{"compound": "Al2 As3 Ga1", "space_group": "P3m1", "system": "(11-20)-oriented surface, 6.0 Å film", "method": "r2SCAN", "E_vac − E_CBM [eV]": 4.91}
{"compound": "B6 Ce5 Fe2", "space_group": "R-3m", "system": "N_i^0, 52-atom cell, from the pure elements", "method": "r2SCAN-L", "remark": "doubtful: it includes the strain energy of another functional's geometry", "defect formation energy [eV]": -1.94}
{"compound": "cubic AlN", "space_group": "F-43m", "system": "Ru_Al, 12.5% Ru", "method": "LDA", "remark": "doubtful: the moment doesn't fit the electron count, so bands are partly filled on this k-mesh", "theoretical maximum bandgap in the neighbourhood of the Fermi energy [eV]": 1.854, "theoretical energy gap between occupied and unoccupied states [eV]": 0.000, "lab value": "undoped AlN (zincblende, F-43m): band gap 5.34 eV"}
{"compound": "C2 P1 Sn1 Ti4", "space_group": "P-6m2", "system": "(11-20)-oriented surface, 7.9 Å film", "method": "PBEsol", "γ_surf [J m⁻²]": 2.42}